ZnBi2F12 (space group P-1), sheet, 1 layer by r2SCAN+D3(BJ) -> ionization potential 10.9 eV
Cu3Ag3Sn2Sb2 (space group No. 6) by r²SCAN -> volume 20 Å³ per atom
LaFe4Al8 (space group No. 139), V(Fe) (q = 0), 26 atoms per supercell by GGA-PBEsol -> density of states within about 0.4 eV of the Fermi level 0.639 states/eV per atom, spin polarisation near the Fermi level -27.42 %, net spin moment of the cell 9.063 μB, largest spin moment on one atom 1.629 μB
Ba4LaO5 (space group No. 79), N(O) (next to 5 Ba and 1 La), 1 of 15 replaced by r²SCAN -> density of states within about 0.4 eV of the Fermi level 0.182 states/eV per atom
Sc3AsS2 (space group No. 164) by GGA-PBEsol (remark: without LO-TO splitting) -> top optical phonon 319 cm⁻¹
Nb2W, (001)-oriented film, thickness ≈ 10 Å, Si substituted for the outermost Nb by GGA-PBEsol -> density of states within about 0.2 eV of the Fermi level 0.662 states/eV per atom
SnSi6 (space group No. 12) by SCAN+rVV10 -> theoretical gap between filled and empty levels 0.000 eV
ordered PtS0.25SeTe0.75 (space group No. 6), 2D form, 2 ML by LDA (remark: doubtful) -> work function 4.8 eV
ordered Hf0.5Ti0.5MoN (space group No. 6), Hf(Ti) (q = 0), 24-atom host supercell, chemical potentials taken from the elemental phases by GGA-PBEsol -> defect formation energy 0.4 eV
ZrNiCuAl (space group No. 216), Pb(Al), 1 of 8 replaced by r²SCAN -> density of states within about 0.4 eV of the Fermi level 0.391 states/eV per atom
In2CrAlO6 (space group R3) by r²SCAN -> lattice constant a 5.199 Å, lattice constant c 13.55 Å
Ti2GaGe3, (010)-oriented film, ≈11-Å-thick layer with the outermost Ti substituted by Hf, indices in the ordered crystal's lattice basis by GGA-PBEsol -> mean distance to the nearest neighbour 2.616 Å, height between the outermost atoms 9.596 Å, distance from a replaced site to the nearest atom of the rest of the film 2.666 Å
ordered Na0.625Li0.375 (space group No. 229), Bi(Na) (next to 8 Na), 1 of 20 replaced by AM05 (remark: doubtful: it includes the strain energy of another functional's geometry) -> substitution energy -1.0 eV
Sc3Cu2Al7 (space group No. 12) by GGA-PBEsol -> density of states within about 0.4 eV of the Fermi level 0.418 states/eV per atom
YScAs2O8 (space group No. 119), Y(Sc) (q = 0), 48-atom host supercell, chemical potentials taken from the elemental phases by HSE06 -> defect formation energy -1.0 eV
Tl4InBr5 (space group No. 87), (100) face, t_film = 5.2 Å by LDA -> ionization potential 5.6 eV
ordered GeS0.125Se0.75Te0.125 (space group No. 1) by GGA-PBEsol -> lattice constant a 3.936 Å, lattice constant b 7.007 Å, lattice constant c 13.58 Å
BaNiO3 (space group No. 186), Sc(Ba), 1 of 6 replaced by r²SCAN -> theoretical widest gap near the Fermi level 1.046 eV, theoretical gap between filled and empty levels 0.000 eV
In2CoNiSb2 (space group No. 160), (11-20) face, t_film = 8.7 Å by r²SCAN -> mean distance to the nearest neighbour 2.599 Å, distance between the film's outermost nuclei 6.786 Å, shortest distance between two atoms 2.522 Å
Sc2HfIr3 (space group No. 123), (101) face, t_film = 11.9 Å by PET-OMAD-S (machine-learned potential) -> surface energy 2.3 J/m²
GaSF (space group Pnnm), sheet, 2 layers by PET-OMat-S+D3(BJ) (machine-learned potential) -> cleavage energy 0.4 J/m²
SrPdSb (space group No. 187), (11-20) face, t_film = 6.8 Å by TASK -> work function 3.4 eV
Sc2ZrPd3 (space group No. 123), (110) face, t_film = 6.8 Å by optB88-vdW -> density of states within about 0.2 eV of the Fermi level 0.853 states/eV per atom
ordered Zr0.5Ti0.5Zn2 (space group No. 216), V(Zr) (q = 0), 24 atoms per supercell by AM05 (remark: doubtful) -> net spin moment of the cell 4.176 μB